Relaxed structures from a DFT study of N on Si's site near the interface of SiO2 on the polar faces of 4H-SiC

They can include metastable forms and reference structures, such as a clean host or a free molecule. Learned potentials proposed many of the starting structures, and made any amorphous part.

A periodic cell (C91H8NO63Si119, charge -2, net moment 1 μB), relaxed in HSE06:
282
Lattice="11.0972 0 0 -0.4268 11.089 0 -0.8096 0.6209 25.9901" pbc="T T T"
C 4.074 4.694 0.541
C 0.989 5.277 0.621
C 4.906 1.662 0.702
C 3.132 7.656 0.658
C 10.785 0.121 0.84
C 7.926 1.088 0.763
C 1.862 2.4 0.807
Si 10.632 6.553 0.808
C 0.125 8.355 0.807
C 5.247 9.869 0.824
C 2.27 10.582 0.797
C 9.984 3.062 0.864
C 7.021 3.926 0.856
C 6.268 7.011 0.879
C 8.133 8.917 0.875
N 9.121 5.926 1.085
Si 2.706 5.88 1.18
Si 3.604 2.94 1.268
Si 6.975 10.364 1.321
Si 1.411 0.683 1.424
Si 6.571 2.222 1.402
Si 0.57 3.626 1.396
Si 5.776 5.205 1.357
Si 4.835 8.14 1.387
Si 1.824 8.827 1.377
Si 9.908 9.479 1.445
Si 3.979 11.08 1.406
Si 9.591 1.397 1.544
Si 8.734 4.398 1.456
C 7.463 7.707 1.589
C 2.708 5.877 3.136
C 7.766 7.418 3.089
C 3.583 2.935 3.195
C 5.683 5.153 3.237
C 6.974 10.37 3.234
C 1.423 0.699 3.3
C 6.547 2.184 3.285
C 0.58 3.647 3.28
C 8.682 4.35 3.338
C -0.264 6.605 3.257
C 4.808 8.122 3.262
C 1.853 8.837 3.26
C 9.948 9.556 3.305
C 3.981 11.071 3.282
C 9.552 1.414 3.379
Si 2.292 4.168 3.824
Si 10.401 4.923 3.85
Si 7.417 5.657 3.798
Si 4.393 6.382 3.833
Si 1.395 7.087 3.817
Si 9.54 7.79 3.794
Si 6.531 8.623 3.835
Si 6.117 0.471 3.89
Si 3.136 1.218 3.877
Si 0.162 1.94 3.931
Si 8.253 2.664 3.931
Si 5.272 3.429 3.863
Si 3.54 9.34 3.889
Si 0.566 10.048 3.895
Si 8.677 10.779 3.922
C 2.304 4.159 5.747
C 7.404 5.651 5.726
C 4.409 6.378 5.744
C 9.518 7.833 5.738
C 6.12 0.45 5.785
C 3.14 1.208 5.784
C 0.158 1.928 5.814
C 8.249 2.653 5.813
C 5.274 3.416 5.768
C 10.405 4.874 5.771
C 1.457 7.106 5.752
C 6.54 8.604 5.751
C 3.558 9.34 5.786
C 0.576 10.057 5.795
C 8.676 10.785 5.806
Si 8.692 4.401 6.347
Si 5.698 5.154 6.345
Si -0.265 6.609 6.327
Si 7.823 7.366 6.349
Si 1.436 0.696 6.406
Si 9.536 1.423 6.394
Si 6.542 2.169 6.392
Si 3.571 2.93 6.39
Si 0.594 3.666 6.372
Si 2.716 5.882 6.376
Si 4.84 8.101 6.37
Si 1.861 8.819 6.389
Si 9.959 9.544 6.381
Si 6.969 10.308 6.402
Si 3.99 11.058 6.401
C 8.693 4.389 8.25
C 5.694 5.143 8.244
C -0.251 6.612 8.235
C 7.824 7.362 8.24
C 1.443 0.697 8.305
C 9.542 1.416 8.273
C 6.541 2.154 8.28
C 3.577 2.914 8.298
C 0.61 3.656 8.264
C 2.723 5.87 8.287
C 4.849 8.093 8.276
C 1.869 8.825 8.292
C 9.974 9.558 8.284
C 6.976 10.308 8.302
C 3.996 11.049 8.305
Si 10.004 3.136 8.841
Si 6.959 3.889 8.83
Si 9.129 6.144 8.811
Si 7.839 0.945 8.917
Si 4.845 1.68 8.943
Si 1.872 2.43 8.922
Si 4 4.638 8.91
Si 1.014 5.377 8.897
Si 6.13 6.86 8.881
Si 3.151 7.592 8.913
Si 0.16 8.323 8.892
Si 8.262 9.071 8.897
Si 5.272 9.811 8.923
Si 2.294 10.547 8.918
Si -0.7 11.288 8.905
C 10.023 3.115 10.711
C 6.954 3.871 10.688
C 9.134 6.143 10.669
C 7.849 0.944 10.834
C 1.878 2.431 10.836
C 4.01 4.632 10.825
C 1.022 5.364 10.819
C 6.136 6.853 10.786
C 3.163 7.589 10.826
C 0.165 8.316 10.793
C 8.267 9.066 10.799
C 5.28 9.806 10.834
C 2.298 10.546 10.814
C -0.697 11.294 10.805
C 4.849 1.672 10.878
Si 8.704 4.377 11.083
Si 1.443 0.697 11.407
Si 6.577 2.186 11.446
Si 5.743 5.114 11.381
Si 2.735 5.864 11.447
Si -0.286 6.581 11.386
Si 7.855 7.319 11.376
Si 1.868 8.819 11.416
Si 9.986 9.562 11.39
Si 6.994 10.299 11.434
Si 9.56 1.446 11.45
Si 3.572 2.924 11.495
Si 0.574 3.643 11.451
Si 4.872 8.08 11.458
Si 3.994 11.019 11.481
C 8.716 4.353 12.81
C 1.453 0.694 13.27
C 5.795 5.096 13.265
C -0.308 6.545 13.292
C 7.878 7.282 13.275
C 1.856 8.811 13.297
C 9.995 9.572 13.265
C 7.002 10.291 13.325
C 9.56 1.466 13.44
C 6.598 2.192 13.383
C 0.54 3.641 13.415
C 2.761 5.875 13.358
C 4.897 8.069 13.405
C 3.999 10.995 13.411
C 3.56 2.938 13.462
Si 10.169 4.808 13.838
Si 7.615 5.451 13.783
Si 9.574 7.825 13.833
Si 8.333 2.897 13.869
Si 4.535 6.312 13.915
Si 1.396 7.085 13.891
Si 0.597 10.06 13.881
Si 8.707 10.784 13.931
Si 6.156 0.439 13.958
Si 3.14 1.164 13.959
Si 0.203 1.887 13.998
Si 5.327 3.429 13.954
Si 2.227 4.211 14.035
Si 6.644 8.537 13.951
Si 3.536 9.227 14.034
C 8.694 4.423 15.128
H 1.235 7.151 15.34
O 4.787 6.177 15.546
O 9.523 7.942 15.466
O 0.657 10.222 15.529
O 6.098 0.425 15.578
O 2.938 1.042 15.591
O 5.5 3.64 15.587
O 6.974 8.558 15.585
O 8.715 10.506 15.565
O 0.412 1.662 15.662
O 1.992 4.489 15.657
O 3.323 8.943 15.658
Si 8.47 8.992 16.12
Si 1.519 0.548 16.219
H 8.676 4.46 16.213
Si 5.188 4.93 16.51
Si 6.254 0.693 17.143
H 10.4 1.728 17.111
Si 2.402 5.138 17.089
O 2.429 6.753 17.087
Si 3.08 8.242 17.114
O 7.477 1.711 17.37
O 3.887 4.596 17.403
O 6.283 5.28 17.64
O 4.913 1.392 17.724
O 8.74 8.903 17.686
O 4.537 8.158 17.799
O 1.232 11.482 17.816
O 6.096 10.346 17.85
O 10.037 1.492 17.974
O 2.099 9.097 18.073
O 1.522 4.566 18.316
Si 8.632 2.102 18.43
O 8.724 3.729 18.499
Si 5.588 9.029 18.648
O 8.962 6.437 18.719
Si 8.403 7.947 18.939
Si 1.498 10.322 18.945
Si 4.582 2.17 19.106
O 6.789 8.029 19.058
O 3.018 2.54 19.172
Si 5.904 5.003 19.234
O 5.504 3.448 19.351
Si 8.727 5.017 19.485
Si 1.94 3.65 19.605
H 4.863 5.894 19.732
O 0.085 10.023 19.653
O 8.227 1.422 19.84
O 4.875 9.541 19.985
O 0.588 2.945 20.138
O 7.247 5.169 20.123
O 9.081 8.566 20.248
O 2.54 10.659 20.161
O 4.992 1.148 20.274
O 9.836 4.765 20.614
Si 4.091 10.756 20.686
O 2.583 4.54 20.814
Si -0.957 9.635 20.831
Si 8.732 1.115 21.349
Si -0.42 3.543 21.273
O 9.286 10.905 21.363
O 1.37 6.678 21.622
O 9.652 2.398 21.751
O -0.126 8.908 22.008
Si 1.831 5.191 22.109
O 4.571 10.671 22.222
O 7.402 0.902 22.271
O 0.572 4.17 22.398
Si 0.415 7.525 22.641
O -0.78 6.461 22.896
Si 5.665 11.48 23.14
O 2.683 5.425 23.452
O 5.228 1.505 23.898
O 1.317 7.828 23.953
O 8.863 4.595 24.216
O 4.23 3.701 24.31
O 6.169 10.548 24.336
O 2.648 1.589 24.405
O 9.694 2.089 24.39
Si 9.901 5.895 24.361
O 5.107 6.046 24.448
O 6.79 8.16 24.392
O 4.026 8.266 24.424
O 2.3 10.118 24.354
O -0.046 11.347 24.384
O 8.667 10.412 24.51
Si 3.737 5.174 24.672
Si 4.102 2.2 24.817
Si 2.475 8.576 24.808
Si 10.012 0.605 24.987
Si 5.401 7.551 24.988
Si 7.322 9.6 24.984
Si 1.462 11.352 24.951
Si 8.773 3.223 25.135
O 9.539 7.262 25.083
O 0.138 5.391 25.216
O 7.402 2.224 25.382
H 0.969 3.034 25.704
H -0.661 9.169 25.718
H 4.408 10.495 25.723
H 6.261 4.544 25.754

A periodic cell (C91H8NO63Si119, charge -3), relaxed in HSE06:
282
Lattice="11.0972 0 0 -0.4268 11.089 0 -0.8096 0.6209 25.9901" pbc="T T T"
C 4.035 4.675 0.55
C 4.908 1.657 0.706
C 0.922 5.333 0.699
C 3.185 7.656 0.686
C 8.295 9.244 0.715
C 10.849 0.218 0.81
C 7.925 1.138 0.783
C 1.864 2.434 0.814
C 0.138 8.4 0.806
C 5.301 9.858 0.833
C 2.296 10.596 0.797
C 9.957 3.157 0.863
C 6.97 3.905 0.857
C 6.316 6.875 0.936
Si 10.544 6.643 0.987
Si 2.697 5.89 1.198
N 8.839 6.108 1.229
Si 3.602 2.943 1.264
Si 7.057 10.366 1.282
Si 1.439 0.716 1.412
Si 6.561 2.213 1.417
Si 0.564 3.646 1.413
Si 5.75 5.173 1.413
Si 4.943 8.106 1.397
Si 1.852 8.839 1.369
Si 9.914 9.578 1.388
Si 4.015 11.06 1.398
Si 9.598 1.442 1.53
Si 8.627 4.418 1.498
C 7.62 6.577 1.864
C 3.576 2.91 3.201
C 2.7 5.87 3.15
C -0.29 6.591 3.188
C 7.805 7.334 3.219
C 6.993 10.351 3.225
C 1.435 0.694 3.297
C 6.543 2.166 3.301
C 0.58 3.639 3.296
C 5.615 5.102 3.293
C 4.838 8.098 3.271
C 1.865 8.828 3.257
C 9.969 9.559 3.282
C 3.994 11.053 3.281
C 9.562 1.408 3.373
C 8.684 4.321 3.356
Si 7.369 5.612 3.745
Si 2.297 4.152 3.827
Si 1.391 7.079 3.793
Si 9.531 7.8 3.795
Si 6.576 8.586 3.812
Si 6.135 0.44 3.881
Si 3.143 1.196 3.871
Si 0.169 1.925 3.93
Si 8.255 2.638 3.935
Si 5.252 3.397 3.888
Si 10.389 4.9 3.859
Si 4.388 6.36 3.851
Si 3.563 9.32 3.876
Si 0.572 10.043 3.878
Si 8.689 10.763 3.902
C 1.445 7.085 5.737
C 9.535 7.814 5.74
C 6.561 8.572 5.74
C 6.129 0.421 5.786
C 3.145 1.184 5.786
C 0.163 1.911 5.817
C 8.255 2.626 5.82
C 5.269 3.38 5.791
C 2.307 4.139 5.754
C 10.402 4.864 5.775
C 7.394 5.588 5.758
C 4.409 6.359 5.762
C 3.567 9.316 5.782
C 0.584 10.042 5.789
C 8.688 10.766 5.799
Si -0.265 6.594 6.335
Si 7.827 7.314 6.326
Si 1.441 0.677 6.4
Si 9.542 1.4 6.39
Si 6.546 2.14 6.392
Si 3.571 2.904 6.394
Si 0.595 3.65 6.368
Si 8.68 4.378 6.354
Si 5.702 5.123 6.354
Si 2.716 5.865 6.37
Si 4.855 8.08 6.36
Si 1.865 8.802 6.372
Si 9.967 9.527 6.372
Si 6.982 10.278 6.387
Si 3.998 11.034 6.393
C -0.248 6.594 8.242
C 7.831 7.34 8.236
C 1.446 0.678 8.306
C 9.548 1.396 8.275
C 6.547 2.132 8.285
C 3.576 2.894 8.306
C 0.611 3.639 8.266
C 8.702 4.363 8.264
C 5.689 5.12 8.26
C 2.722 5.854 8.289
C 4.857 8.076 8.275
C 1.874 8.804 8.285
C 9.979 9.539 8.283
C 6.984 10.286 8.298
C 4.001 11.03 8.304
Si 10.008 3.115 8.843
Si 6.961 3.869 8.83
Si 9.13 6.123 8.81
Si 7.845 0.923 8.912
Si 4.849 1.661 8.94
Si 1.874 2.411 8.92
Si 3.999 4.621 8.911
Si 1.016 5.359 8.896
Si 6.136 6.84 8.875
Si 3.158 7.576 8.904
Si 0.165 8.306 8.887
Si 8.267 9.048 8.888
Si 5.279 9.792 8.916
Si 2.299 10.528 8.909
Si -0.696 11.268 8.9
C 10.029 3.097 10.716
C 6.957 3.854 10.691
C 9.137 6.128 10.672
C 7.853 0.928 10.834
C 1.88 2.416 10.838
C 4.009 4.616 10.83
C 1.024 5.349 10.822
C 6.141 6.838 10.786
C 3.168 7.575 10.824
C 0.169 8.301 10.793
C 8.272 9.05 10.797
C 5.285 9.792 10.832
C 2.302 10.53 10.811
C -0.693 11.277 10.804
C 4.852 1.657 10.879
Si 8.708 4.361 11.079
Si 1.446 0.68 11.401
Si 9.564 1.429 11.445
Si 6.581 2.171 11.442
Si 0.578 3.628 11.449
Si 5.745 5.1 11.376
Si 2.737 5.851 11.444
Si -0.284 6.567 11.384
Si 7.858 7.305 11.374
Si 1.872 8.804 11.41
Si 9.989 9.546 11.386
Si 6.999 10.283 11.429
Si 3.574 2.909 11.493
Si 4.878 8.066 11.451
Si 3.998 11.004 11.474
C 8.72 4.342 12.808
C 1.457 0.681 13.266
C 5.797 5.085 13.263
C -0.305 6.534 13.294
C 7.881 7.271 13.278
C 1.86 8.8 13.295
C 9.997 9.559 13.264
C 7.005 10.279 13.324
C 9.563 1.454 13.436
C 6.602 2.181 13.381
C 0.544 3.631 13.415
C 2.764 5.864 13.358
C 4.901 8.06 13.402
C 4.004 10.985 13.408
C 3.562 2.927 13.465
Si 10.172 4.796 13.836
Si 7.618 5.439 13.78
Si 9.576 7.814 13.835
Si 8.337 2.885 13.865
Si 4.538 6.303 13.909
Si 1.4 7.075 13.888
Si 0.599 10.048 13.877
Si 8.711 10.774 13.926
Si 6.16 0.43 13.954
Si 3.144 1.152 13.954
Si 0.206 1.877 13.988
Si 5.331 3.42 13.951
Si 2.23 4.202 14.036
Si 6.647 8.527 13.951
Si 3.54 9.219 14.026
C 8.697 4.41 15.126
H 1.242 7.144 15.338
O 4.789 6.174 15.542
O 9.524 7.935 15.47
O 0.655 10.213 15.526
O 6.103 0.425 15.576
O 2.94 1.029 15.587
O 5.505 3.638 15.585
O 6.977 8.555 15.587
O 8.72 10.503 15.561
O 0.417 1.658 15.652
O 1.993 4.489 15.659
O 3.326 8.946 15.652
Si 8.473 8.991 16.12
Si 1.518 0.542 16.21
H 8.679 4.449 16.211
Si 5.191 4.929 16.504
Si 6.25 0.726 17.136
H 10.404 1.764 17.069
Si 2.406 5.144 17.087
O 2.443 6.76 17.084
Si 3.088 8.251 17.109
O 7.479 1.743 17.352
O 3.89 4.595 17.398
O 6.284 5.29 17.633
O 4.907 1.448 17.69
O 8.743 8.922 17.687
O 4.549 8.178 17.789
O 1.226 11.486 17.807
O 10.046 1.538 17.937
O 6.08 10.386 17.865
O 2.104 9.104 18.067
O 1.525 4.592 18.321
Si 8.641 2.136 18.407
O 8.731 3.764 18.494
O 8.957 6.465 18.719
Si 5.583 9.057 18.652
Si 8.405 7.976 18.95
Si 1.49 10.327 18.937
Si 4.573 2.2 19.087
O 6.791 8.066 19.064
O 3.01 2.574 19.183
Si 5.901 5.025 19.229
O 5.498 3.473 19.353
Si 8.725 5.046 19.489
Si 1.935 3.687 19.623
O 0.08 10.019 19.639
H 4.86 5.923 19.714
O 8.244 1.45 19.809
O 4.849 9.548 19.984
O 7.242 5.194 20.118
O 2.525 10.684 20.147
O 4.996 1.153 20.221
O 0.579 2.988 20.151
O 9.087 8.582 20.26
O 9.829 4.809 20.624
Si 4.076 10.78 20.671
O 2.567 4.582 20.83
Si -0.953 9.659 20.84
Si 8.728 1.147 21.328
Si -0.431 3.583 21.29
O 9.292 10.944 21.325
O 9.638 2.433 21.738
O 1.333 6.703 21.655
O -0.109 8.955 22.019
Si 1.823 5.226 22.141
O 7.375 0.956 22.204
O 4.534 10.73 22.203
O 0.551 4.214 22.418
Si 0.426 7.582 22.693
O -0.805 6.582 23.008
Si 5.659 11.523 23.106
O 2.689 5.453 23.468
O 5.25 1.558 23.877
O 1.361 7.872 23.975
O 8.859 4.626 24.205
O 6.19 10.565 24.237
O 4.234 3.729 24.318
O 8.736 10.484 24.324
O 2.679 1.605 24.396
O 9.72 2.152 24.377
Si 9.863 5.936 24.437
O 5.128 6.067 24.45
O 6.834 8.22 24.426
O 2.349 10.134 24.375
O 0.001 11.403 24.364
O 4.095 8.285 24.499
Si 3.754 5.204 24.698
Si 4.124 2.224 24.82
Si 2.541 8.596 24.847
Si 10.039 0.645 24.945
Si 7.389 9.716 24.956
Si 1.497 11.37 24.953
Si 8.776 3.256 25.132
Si 5.49 7.551 25.051
O 0.106 5.471 25.285
O 9.364 7.176 25.27
O 7.422 2.255 25.386
H 0.968 3.062 25.712
H -0.66 9.137 25.707
H 4.467 10.466 25.73
H 6.2 4.5 25.757

A periodic cell (C91H8O63Si120), relaxed in r2SCAN:
282
Lattice="11.0972 0 0 -0.4268 11.089 0 -0.8096 0.6209 25.9901" pbc="T T T"
C 4.08 4.672 0.519
C 3.176 7.64 0.643
C 7.95 1.033 0.74
C 4.908 1.63 0.651
C 0.983 5.309 0.719
Si 8.985 6.265 0.706
C 10.825 0.087 0.78
C 1.877 2.394 0.759
C 10.016 3.014 0.788
C 6.968 3.831 0.797
C 6.261 6.956 0.783
C 0.248 8.359 0.814
C 8.187 8.914 0.781
C 5.283 9.835 0.8
C 2.322 10.59 0.765
Si 3.624 2.914 1.24
Si 2.761 5.867 1.174
Si 5.766 5.161 1.316
Si 7.011 10.318 1.29
Si 1.446 0.666 1.387
Si 6.558 2.14 1.364
Si 0.594 3.591 1.38
Si 8.676 4.183 1.42
C 7.701 7.465 1.371
Si 4.877 8.108 1.356
Si 1.928 8.863 1.36
Si 9.959 9.466 1.393
Si 4.019 11.06 1.375
Si 9.624 1.342 1.502
Si -0.096 6.666 1.477
C 7.837 7.352 3.047
C 2.746 5.854 3.131
C 6.582 2.15 3.25
C 3.613 2.909 3.167
C 5.719 5.119 3.201
C 4.862 8.088 3.231
C 1.907 8.822 3.247
C 7.021 10.327 3.202
C 1.46 0.678 3.265
C 9.592 1.389 3.337
C 0.613 3.618 3.259
C 8.725 4.335 3.285
C -0.2 6.587 3.322
C 9.996 9.528 3.264
C 4.025 11.048 3.254
Si 5.304 3.394 3.848
Si 2.334 4.137 3.824
Si 7.435 5.619 3.798
Si 4.443 6.353 3.828
Si 9.557 7.807 3.835
Si 6.585 8.578 3.811
Si 6.158 0.436 3.878
Si 3.176 1.19 3.864
Si 0.201 1.904 3.923
Si 8.286 2.625 3.913
Si 10.441 4.851 3.886
Si 1.506 7.088 3.878
Si 3.601 9.323 3.883
Si 0.614 10.034 3.887
Si 8.718 10.754 3.904
C 5.31 3.39 5.749
C 2.339 4.136 5.738
C 7.443 5.621 5.711
C 4.449 6.353 5.731
C 9.564 7.811 5.739
C 6.592 8.569 5.72
C 6.163 0.424 5.767
C 3.179 1.183 5.767
C 0.195 1.907 5.798
C 8.289 2.634 5.786
C 10.441 4.857 5.766
C 1.497 7.087 5.766
C 3.605 9.316 5.774
C 0.617 10.037 5.781
C 8.719 10.763 5.783
Si 1.476 0.678 6.41
Si 9.575 1.402 6.396
Si 6.579 2.145 6.39
Si 3.609 2.904 6.393
Si 0.636 3.639 6.385
Si 8.723 4.375 6.363
Si 5.732 5.125 6.352
Si 2.761 5.854 6.392
Si -0.225 6.589 6.362
Si 7.86 7.337 6.358
Si 4.885 8.076 6.371
Si 1.906 8.811 6.404
Si 10.002 9.535 6.392
Si 7.012 10.282 6.396
Si 4.032 11.037 6.403
C 8.727 4.371 8.245
C 5.73 5.124 8.241
C -0.217 6.595 8.244
C 7.861 7.342 8.237
C 1.477 0.681 8.3
C 9.576 1.4 8.267
C 6.578 2.137 8.271
C 3.612 2.897 8.293
C 0.642 3.64 8.264
C 2.76 5.852 8.289
C 4.888 8.075 8.269
C 1.906 8.81 8.292
C 10.008 9.542 8.281
C 7.012 10.287 8.29
C 4.032 11.033 8.299
Si 6.992 3.87 8.844
Si 9.16 6.125 8.831
Si 7.872 0.927 8.924
Si 1.908 2.413 8.933
Si 10.036 3.119 8.856
Si 4.036 4.62 8.924
Si 1.05 5.359 8.915
Si 6.165 6.842 8.894
Si 3.189 7.578 8.925
Si 0.196 8.311 8.908
Si 8.296 9.055 8.909
Si 5.308 9.794 8.93
Si 2.33 10.535 8.929
Si -0.666 11.274 8.915
Si 4.88 1.664 8.951
C 10.051 3.107 10.719
C 6.986 3.86 10.697
C 9.163 6.13 10.682
C 7.879 0.932 10.835
C 1.908 2.421 10.841
C 4.04 4.621 10.833
C 1.052 5.355 10.828
C 6.167 6.841 10.793
C 3.195 7.579 10.832
C 0.194 8.306 10.801
C 8.297 9.055 10.806
C 5.311 9.795 10.836
C 2.328 10.536 10.817
C -0.667 11.284 10.809
C 4.88 1.662 10.88
Si 8.733 4.366 11.117
Si 1.473 0.687 11.424
Si 5.773 5.104 11.402
Si -0.257 6.572 11.41
Si 7.883 7.31 11.401
Si 1.898 8.81 11.434
Si 10.015 9.553 11.411
Si 9.588 1.436 11.464
Si 6.607 2.175 11.463
Si 3.602 2.913 11.512
Si 0.604 3.634 11.469
Si 2.766 5.855 11.467
Si 4.903 8.071 11.476
Si 7.022 10.289 11.453
Si 4.023 11.009 11.493
C 8.742 4.35 12.841
C 1.48 0.688 13.282
C 5.818 5.09 13.284
C -0.283 6.545 13.314
C 7.903 7.281 13.299
C 1.881 8.807 13.31
C 10.02 9.569 13.282
C 7.025 10.289 13.342
C 9.588 1.463 13.446
C 6.623 2.186 13.397
C 0.568 3.637 13.426
C 2.786 5.869 13.375
C 4.922 8.065 13.421
C 4.024 10.99 13.416
C 3.586 2.932 13.475
Si 7.639 5.449 13.816
Si 8.358 2.89 13.899
Si 10.197 4.804 13.87
Si 4.558 6.309 13.94
Si 1.423 7.083 13.915
Si 9.599 7.826 13.865
Si 0.622 10.056 13.905
Si 8.732 10.788 13.947
Si 6.175 0.437 13.98
Si 3.168 1.158 13.977
Si 0.229 1.885 14.012
Si 5.351 3.422 13.978
Si 6.665 8.537 13.981
Si 3.561 9.226 14.05
Si 2.251 4.205 14.06
C 8.721 4.418 15.167
H 1.263 7.154 15.362
O 9.542 7.958 15.497
O 6.074 0.44 15.597
O 2.968 1.041 15.61
O 5.517 3.632 15.611
O 4.8 6.173 15.571
O 6.993 8.575 15.615
O 0.679 10.225 15.553
O 8.738 10.532 15.581
O 0.438 1.671 15.675
O 2.005 4.488 15.68
O 3.336 8.951 15.67
Si 1.544 0.558 16.241
Si 8.491 9.02 16.15
H 8.701 4.458 16.253
Si 5.199 4.923 16.538
H 10.413 1.746 17.12
Si 2.413 5.14 17.117
O 2.451 6.757 17.114
Si 3.093 8.252 17.13
Si 6.242 0.742 17.161
O 7.465 1.781 17.338
O 3.895 4.58 17.43
O 6.295 5.287 17.664
O 8.766 8.969 17.717
O 1.676 0.429 17.841
O 4.904 1.44 17.766
O 4.558 8.178 17.799
O 6.105 10.398 17.875
O 10.029 1.52 17.98
O 2.111 9.116 18.086
O 1.521 4.582 18.348
Si 8.622 2.153 18.406
O 8.745 3.776 18.521
Si 5.597 9.063 18.649
O 8.974 6.489 18.71
Si 8.41 7.994 18.952
Si 1.502 10.341 18.957
O 6.797 8.062 19.062
Si 4.584 2.209 19.16
O 3.02 2.591 19.28
Si 5.908 5.038 19.262
O 5.516 3.481 19.415
Si 8.729 5.08 19.488
Si 1.917 3.696 19.662
H 4.858 5.93 19.741
O 0.08 10.044 19.654
O 8.176 1.464 19.805
O 4.871 9.556 19.992
O 7.255 5.229 20.143
O 0.563 2.993 20.209
O 2.53 10.676 20.189
O 4.996 1.166 20.317
O 9.07 8.602 20.283
O 9.835 4.87 20.64
Si 4.085 10.766 20.693
Si -0.982 9.707 20.823
O 2.493 4.634 20.885
Si 8.693 1.179 21.306
Si -0.479 3.611 21.3
O 9.273 10.992 21.339
O 9.56 2.486 21.744
O 1.169 6.728 21.718
O -0.183 9.032 22.063
O 7.378 0.945 22.247
Si 1.712 5.26 22.167
O 4.561 10.659 22.242
O 0.455 4.247 22.488
Si 0.268 7.636 22.714
O 10.068 6.728 23.086
Si 5.641 11.539 23.095
O 2.57 5.527 23.515
O 5.204 1.586 23.822
O 1.164 7.919 24.04
O 8.86 4.451 24.099
O 9.745 2.008 24.326
O 4.123 3.719 24.255
O 3.936 8.185 24.32
O 6.635 8.292 24.258
O 2.385 10.13 24.348
O 2.609 1.6 24.362
Si 9.603 5.897 24.381
O 5.106 6.015 24.383
O 8.692 10.35 24.414
O 6.168 10.705 24.367
O -0.011 11.233 24.353
Si 3.698 5.198 24.634
Si 4.066 2.214 24.756
Si 2.438 8.576 24.787
Si 5.33 7.548 24.874
Si 7.28 9.667 24.889
Si 1.494 11.335 24.912
Si 9.622 11.613 24.916
Si 8.794 3.116 25.049
O 8.49 6.846 25.08
O 7.424 2.156 25.336
O -0.127 5.74 25.285
H 0.99 3.021 25.653
H 6.217 4.453 25.695
H -0.602 8.892 25.713
H 4.444 10.462 25.698
